First-principles data

When InS4ScZn (Imma) is calculated with hybrid DFT (HSE06), the electronic part of the relative permittivity (εel) is 6.22, the refractive index is 2.49, the double refraction is 0.019, the reflectance R (hν < Eg) is 0.183 and the electronic polarizability αe is 22.4 Å³ per formula unit. When Bi2CaO6 (P4_2/mnm) is calculated with HSE06 + SOC, the undoped electrical conductivity over relaxation time along the a axis at 600 K is 0.00037 ×10¹⁸ per Ω m s, the undoped electrical conductivity over relaxation time along the a axis at 900 K is 0.017 ×10¹⁸ per Ω m s, the undoped electrical conductivity over relaxation time along the c axis at 600 K is 0.00041 ×10¹⁸ per Ω m s and the undoped electrical conductivity over relaxation time along the c axis at 900 K is 0.019 ×10¹⁸ per Ω m s. We ran DFT (r2SCAN) on gamma-MnS (P63mc) and found that its u_rms,∥c(Mn, 298 K) is 0.133 Å, its Mn RMS displacement ⊥ c at 298 K is 0.130 Å, its u_rms,∥c(S, 298 K) is 0.125 Å and its S RMS displacement ⊥ c at 298 K is 0.123 Å. When hole carriers in SnTi2 (P6_3/mmc) is calculated with r2SCAN + SOC (remark: The undoped crystal's own electrons and holes change the coefficient by 10 μV/K or more up to 10²¹ per cm³ at 300 K, up to 10²¹ at 600 K and up to 10²¹ at 900 K, and the second set's often at heavier doping and lower temperature too. Those values hang on the overlap, and on giving electrons and holes the same relaxation time. HSE06 gives these bands no gap), the peak relaxation-time-normalized power factor at 300 K is 21 ×10¹⁰ W/(m K² s), the peak relaxation-time-normalized power factor at 600 K is 21 ×10¹⁰ W/(m K² s) and the peak relaxation-time-normalized power factor at 900 K is 10 ×10¹⁰ W/(m K² s). We ran DFT (r2SCAN) on Ca2Cu2Ga (Immm) (remark: without LO-TO splitting) and found that its highest-frequency Γ mode without LO–TO splitting is 210 1/cm. We ran DFT (r2SCAN) on AsCdGeP (Cc) (at 300 K) and found that its single-grain lattice thermal conductivity κl (a axis, 100 nm grain) is 3.4 W/m·K, its κL along b in a single 100 nm grain is 3.1 W/m·K and its κL along c in a single 100 nm grain is 3.1 W/m·K. We ran HSE06 + SOC on conduction electrons in CrMgO4 (C2/m) (remark: The electrons are so heavy that they may hop rather than move in bands, which the calculation assumes) and found that its thermopower at 900 K for a doping level of 1e+18 cm⁻³ is -826 μV K⁻¹, its thermopower at 900 K for a doping level of 1e+19 cm⁻³ is -628 μV K⁻¹, its thermopower at 900 K for a doping level of 1e+20 cm⁻³ is -429 μV K⁻¹ and its thermopower at 900 K for a doping level of 1e+21 cm⁻³ is -231 μV K⁻¹. We ran r2SCAN+rVV10 on CuO2Rb5Te (P4/mmm) and found that its Rb RMS displacement per axis at 0 K is 0.056 Å, its Cu RMS displacement per axis at 0 K is 0.049 Å, its O RMS displacement per axis at 0 K is 0.069 Å and its Te RMS displacement per axis at 0 K is 0.048 Å. When Heusler Pd2SbY is calculated with r2SCAN + SOC (remark: The undoped crystal's own electrons and holes change the coefficient by 10 μV/K or more up to 10²¹ per cm³ at 300 K, up to 10²¹ at 600 K and up to 10²¹ at 900 K, and the second set's often at heavier doping and lower temperature too. Those values, of which some even have their sign reversed, hang on the overlap, and on giving electrons and holes the same relaxation time. HSE06 gives these bands no gap), the ni at 300 K is 1.3e+21 cm⁻³, the ni at 600 K is 1.4e+21 cm⁻³ and the ni at 900 K is 1.5e+21 cm⁻³. When Cl2Hg3Se2 (I2_13) is calculated with r2SCAN+rVV10 and r2SCAN, the maximum thickness-shear electromechanical coupling coefficient k² is 3.5 %, the maximum e31,f of a clamped film is 0.25 C/m2 and the (e31,f²/ε)_max is 0.51 GPa. When BiF6Ru (R-3) is calculated with r2SCAN and HSE06, the frequency ω of the strongest infrared-active mode is 437 1/cm, the IR intensity of the most intense mode is 1373 km/mol, the IR intensity summed over all modes is 3401 km/mol and the highest longitudinal-optic (LO) polar mode frequency is 584 1/cm. We ran DFT (r2SCAN) on K3Cu3P2 (R-3m) (at 300 K) and found that its κ_lat is 1.2 W/m·K, its monoisotopic lattice thermal conductivity is 1.2 W/m·K, its lattice thermal conductivity at a grain size of 100 nm is 1.0 W/m·K, its lattice thermal diffusivity is 0.70 mm²/s, its isochoric volumetric heat capacity is 1.69 MJ/(m³ K) and its anharmonic phonon linewidth as a percentage of phonon frequency (weighted by heat capacity) is 3.7. We ran DFT (r2SCAN) on AgBO2 (Cc) and found that its formation enthalpy is -1.62 eV atom⁻¹. When hole carriers in AgSe4Sn2Y (P2/m) is calculated with HSE06 + SOC, the thermopower at 300 K for a doping level of 1e+18 cm⁻³ is 525 μV K⁻¹, the thermopower at 300 K for a doping level of 1e+19 cm⁻³ is 330 μV K⁻¹, the thermopower at 300 K for a doping level of 1e+20 cm⁻³ is 157 μV K⁻¹ and the thermopower at 300 K for a doping level of 1e+21 cm⁻³ is 41 μV K⁻¹. We ran r2SCAN+rVV10 on AgI (P6_3mc) and found that its u_rms,∥c(Ag, 298 K) is 0.196 Å, its Ag RMS displacement ⊥ c at 298 K is 0.209 Å, its u_rms,∥c(I, 298 K) is 0.163 Å and its I RMS displacement ⊥ c at 298 K is 0.182 Å. When BaIn2P2 (P21/m) is calculated with r2SCAN+rVV10, the closest In–P contact distance is 2.59 Å and the closest Ba–P contact distance is 3.15 Å. When SnTeZr (P4/nmm) is calculated with PBEsol + SOC, the maximum phonon energy is 27 meV. We ran DFT (r2SCAN) on AlBeNa3O8Si2 (P2_12_12) and found that its phonon cutoff frequency is 1121 1/cm, its maximum ωLO(Γ) is 1121 1/cm, its average phonon frequency ⟨ω⟩ is 466 1/cm, its Debye temperature from the mean phonon frequency is 894 K, its largest phonon band gap is 132 1/cm and its zero-point energy is 86.6 meV atom⁻¹. When BiOSe (I4/mmm) is calculated with DFT (r2SCAN) (remark: without LO-TO splitting), the highest-frequency Γ mode without LO–TO splitting is 398 1/cm. When holes in CsCl-type IrGa (Pm-3m) is calculated with r2SCAN + SOC (remark: The undoped crystal's own electrons and holes change the coefficient by 10 μV/K or more up to 10²¹ per cm³ at 300 K, up to 10²¹ at 600 K and up to 10²¹ at 900 K, and the second set's often at heavier doping and lower temperature too. Those values, of which some even have their sign reversed, hang on the overlap, and on giving electrons and holes the same relaxation time), the thermopower at 600 K for a doping level of 1e+18 cm⁻³ is -3 μV K⁻¹, the thermopower at 600 K for a doping level of 1e+19 cm⁻³ is -3 μV K⁻¹, the thermopower at 600 K for a doping level of 1e+20 cm⁻³ is -3 μV K⁻¹ and the thermopower at 600 K for a doping level of 1e+21 cm⁻³ is -2 μV K⁻¹. When ErSeI (Pmmn) (at 600 K) is calculated with r2SCAN+rVV10, the median group speed of heat-carrying modes in the direction of poorest heat conduction is 0.80 km/s and the median phonon scattering time for heat-carrying modes in the direction of poorest heat conduction is 8.5 ps. When AlCaO6ScSi (C2) is calculated with DFT (r2SCAN), the elastic modulus c11 is 203 GPa, the elastic modulus c12 is 87.6 GPa, the elastic modulus c13 is 68.3 GPa, the elastic modulus c22 is 188 GPa, the elastic modulus c23 is 68.3 GPa and the elastic modulus c33 is 276 GPa. When KTe2Y (R-3m) is calculated with r2SCAN and r2SCAN+rVV10, the static dielectric constant is 11.4. We ran hybrid DFT (HSE06) on the inner-shell 3d5/2 electrons of Pd atoms in Ba2F6Pd (Cmce) and found that its binding energy below the valence band edge is 334.40 eV. When N7OTi8 (Fm-3m) is calculated with DFT (r2SCAN), the temperature coefficient of resistivity at 300 K is 0.45 % per K, the ρ(77 K) is 2.1 μΩ cm, the resistivity of a 8 nm nanowire along the most favorable of the three axes at 300 K is 39 μΩ cm, the current-weighted MFP at 300 K is 4.0 nm, the Drude lifetime τD at T = 300 K is 7.1 fs and the electronic heat conductivity λe at 300 K by the Wiedemann–Franz–Lorenz law is 23 W/m·K. When BiMg2SbO6 (R3) is calculated with DFT (r2SCAN), the largest longitudinal piezoelectric stress constant is 0.28 C/m2, the highest longitudinal piezoelectric charge constant d is 2.6 pC/N, the largest shear component of the piezoelectric strain tensor is 6.4 pC/N, the hydrostatic piezoelectric strain coefficient (magnitude) is 2.2 pC/N, the highest longitudinal piezoelectric coefficient g is 17.3 mV m/N and the highest electromechanical coupling constant K² (thickness mode) is 0.2 %. When ordered Mg0.5Cd0.5S (I4_1/amd) (at 300 K) is calculated with DFT (r2SCAN), the median phonon mean free path for heat conduction is 81 nm, the median vg of heat-carrying phonons is 2.9 km/s and the median lifetime of the phonons responsible for heat conduction is 30 ps. We ran r2SCAN + SOC on conduction electrons in AlNOZn (Pmc2_1) and found that its peak relaxation-time-normalized power factor at 300 K is 2.2 ×10¹⁰ W/(m K² s), its peak relaxation-time-normalized power factor at 600 K is 6.0 ×10¹⁰ W/(m K² s) and its peak relaxation-time-normalized power factor at 900 K is 11 ×10¹⁰ W/(m K² s). We ran r2SCAN+rVV10 on CrGaSe3 (Cmc2_1) and found that its u_rms(Se) along a at 298 K is 0.088 Å, its root mean square displacement (RMSD) of Se along the crystallographic b axis at 298 K is 0.100 Å and its u_rms,∥c(Se, 298 K) is 0.093 Å. We ran r2SCAN+rVV10 on GaIrS3 (P2_1/m) (at 600 K) and found that its median group speed of heat-carrying modes in the direction of poorest heat conduction is 1.1 km/s and its median phonon scattering time for heat-carrying modes in the direction of poorest heat conduction is 48 ps. When ilmenite O3SnTi (at 600 K) is calculated with r2SCAN+rVV10, the wavenumber below which vibrational modes carry 50% of the heat current is 44 1/cm and the wavenumber below which vibrational modes carry 90% of the heat current is 120 1/cm. When conduction electrons in C4H12F2Ga2N2O8P2 (P-1) is calculated with r2SCAN + SOC, the thermopower at 300 K for a doping level of 1e+18 cm⁻³ is -453 μV K⁻¹, the thermopower at 300 K for a doping level of 1e+19 cm⁻³ is -259 μV K⁻¹, the thermopower at 300 K for a doping level of 1e+20 cm⁻³ is -97 μV K⁻¹ and the thermopower at 300 K for a doping level of 1e+21 cm⁻³ is -21 μV K⁻¹.